Computed values

When a substitutional zinc impurity at the titanium site (Zn_Ti) in rutile titanium dioxide (space group P4_2/mnm) (total spin moment of 1 μB in the -1 charge state and 0 μB in the -2 charge state) is calculated with DD-r²SCAN (remark: one charge is never the lowest (negative U); depends on the cell's size; the host also self-traps holes; such values missed their lab check), the vertical photoionisation energy for hole release from charge state -1 is 1.85 eV.
We ran HSE06 on the vacancy–fluorine complex (V_O–F_O) in alpha-alumina (total spin moment of 0 μB in the -1 charge state and 1 μB in the -2 charge state) (remark: the same atoms are lower as another defect; such energies were too low in their lab check) and found that its vertical absorption energy for exciting an electron from the defect at charge -2 to the conduction band is 1.64 eV and its vertical luminescence energy for valence-band hole capture, initial defect charge -2 is 6.47 eV.
When a substitutional arsenic impurity at the oxygen site (As_O) in monoclinic zirconia (space group P2_1/c) (on O bonded to 3 Zr at 2.09 Å on average, magnetization 1 μB per cell at charge +6 and 0 μB per cell at charge +5, not the lowest-energy form at charge +6) is calculated with HISS (remark: it has rearranged away from the named sites; one charge is never the lowest (negative U); an unsure charge correction; the host also self-traps holes; such values missed their lab check), the vertical photoionisation energy for hole release from charge state +6 is 1.91 eV.
We ran DD-r²SCAN on a substitutional tellurium impurity at the oxygen site (Te_O) in bixbyite indium oxide (total spin moment of 1 μB in the +1 charge state and 0 μB in the 0 charge state) (remark: one charge is never the lowest (negative U); such values missed their lab check) and found that its vertical absorption energy for exciting an electron from the defect at charge 0 to the conduction band is 2.09 eV.
When interstitial ruthenium (Ru_i) in 4H-silicon carbide (space group P6_3mc) (N↑ − N↓ equivalent to 1 μB at q = +1 and 0 μB at q = 0, higher-lying local minimum at q = 0) is calculated with HISS (remark: one charge is never the lowest (negative U); a lower electronic state was found; such values missed their lab check), the vertical absorption energy for exciting an electron from the defect at charge 0 to the conduction band is 1.46 eV and the vertical luminescence energy for valence-band hole capture, initial defect charge 0 is 2.22 eV.
We ran HISS on a substitutional bismuth impurity at the tin site (Bi_Sn) in tetragonal rutile tin dioxide (total spin moment of 0 μB in the +1 charge state and 1 μB in the 0 charge state) (remark: such values missed their lab check) and found that its vertical absorption energy for exciting an electron from the defect at charge 0 to the conduction band is 2.15 eV and its vertical luminescence energy for valence-band hole capture, initial defect charge 0 is 1.90 eV.
We ran HSE06 on a substitutional arsenic impurity at the oxygen site (As_O) in zincite (zinc oxide) (total spin moment of 1 μB in the 0 charge state and 0 μB in the -1 charge state) (remark: such energies were too low in their lab check) and found that its vertical absorption energy for exciting an electron from the defect at charge -1 to the conduction band is 1.19 eV and its vertical luminescence energy for valence-band hole capture, initial defect charge -1 is 1.35 eV.
We ran r²SCAN on the vacancy–carbon complex (V_O–C_O) in monoclinic hafnium oxide (O sites: CN = 4 to Hf, d_avg = 2.20 Å, and CN = 3 to Hf, d_avg = 2.08 Å, M = 0 μB (q = +2), 1 μB (q = +1), metastable at q = +1) (remark: it has rearranged away from the named sites; one charge is never the lowest (negative U); such energies were too low in their lab check) and found that its vertical absorption energy for exciting an electron from the defect at charge +1 to the conduction band is 2.28 eV.
We ran HSE06 on Pt on C's site in C (space group Fd-3m) (net spin 3 μB at charge -1 and 2 μB at charge -2) (remark: such energies were too low in their lab check) and found that its vertical absorption energy for exciting an electron from the defect at charge -2 to the conduction band is 0.25 eV and its vertical luminescence energy for valence-band hole capture, initial defect charge -2 is 5.04 eV.
We ran DD-r²SCAN on a substitutional iron impurity at the lanthanum site (Fe_La) in hexagonal lanthanum oxide (space group P-3m1) (N↑ − N↓ equivalent to 6 μB at q = +3 and 7 μB at q = +2, higher-lying local minimum at q = +3) (remark: the same atoms are lower as another defect; may be a broken-symmetry spin state; the host also self-traps holes; such values missed their lab check) and found that its vertical photoionisation energy for hole release from charge state +3 is 2.08 eV.
We ran HISS on a substitutional silicon impurity at the boron site (Si_B) in cubic BN (boron nitride) (space group F-43m) (total spin moment of 0 μB in the +1 charge state and 1 μB in the 0 charge state) (remark: one charge is never the lowest (negative U); such values missed their lab check) and found that its vertical absorption energy for exciting an electron from the defect at charge 0 to the conduction band is 1.03 eV and its vertical luminescence energy for valence-band hole capture, initial defect charge 0 is 5.62 eV.
We ran HISS on a substitutional nickel impurity at the yttrium site (Ni_Y) in bixbyite yttrium oxide (on Y bonded to 6 O at 2.28 Å on average, magnetization 1 μB per cell at charge -2 and 0 μB per cell at charge -3, not the lowest-energy form at charge -3) (remark: it has rearranged away from the named sites; a lower electronic state was found; one charge would lose its carrier to a band; such values missed their lab check) and found that its vertical absorption energy for exciting an electron from the defect at charge -3 to the conduction band is 1.30 eV.
When the hydrogen–zinc complex (H_i–Zn_Al) in wurtzite aluminum nitride (space group P6_3mc) (N↑ − N↓ equivalent to 0 μB at q = 0 and 1 μB at q = -1, higher-lying local minimum at q = 0) is calculated with DD-r²SCAN (remark: one charge is never the lowest (negative U); such values missed their lab check), the vertical absorption energy for exciting an electron from the defect at charge -1 to the conduction band is 5.35 eV and the vertical luminescence energy for valence-band hole capture, initial defect charge -1 is 1.30 eV.
We ran HSE06 on an antimony-on-gallium antisite (Sb_Ga) in zinc blende gallium antimonide (total spin moment of 1 μB in the +1 charge state and 0 μB in the 0 charge state) (remark: such energies were too low in their lab check) and found that its vertical absorption energy for exciting an electron from the defect at charge 0 to the conduction band is 0.16 eV, its vertical luminescence energy for valence-band hole capture, initial defect charge 0 is 0.60 eV and its vertical photoionisation energy for hole release from charge state +1 is 0.72 eV.
When a substitutional sulfur impurity at the oxygen site (S_O) in ordered Hf0.5Zr0.5O2 (space group Pc) (O site, CN = 2 Hf + 1 Zr, ⟨d⟩ = 2.11 Å, M = 1 μB (q = +3) and 0 μB (q = +2), metastable geometry for q = +2) is calculated with DD-r²SCAN (remark: one charge is never the lowest (negative U); the host also self-traps holes; such values missed their lab check), the vertical photoionisation energy for hole release from charge state +3 is 2.92 eV.
We ran r²SCAN on As on Ga's site in zinc-blende GaP (space group F-43m) (net spin 0 μB at charge 0 and 1 μB at charge -1) (remark: such energies were too low in their lab check) and found that its vertical absorption energy for exciting an electron from the defect at charge -1 to the conduction band is 0.62 eV and its vertical luminescence energy for valence-band hole capture, initial defect charge -1 is 1.23 eV.
When the hydrogen–carbon complex (H_i–C_O) in beta-gallium oxide (on O bonded to 3 Ga at 1.91 Å on average, magnetization 1 μB per cell at charge +2 and 0 μB per cell at charge +1, not the lowest-energy form at charge +1) is calculated with r²SCAN (remark: it has rearranged away from the named sites; one charge is never the lowest (negative U); the host also self-traps holes; such energies were too low in their lab check), the vertical photoionisation energy for hole release from charge state +2 is 2.92 eV.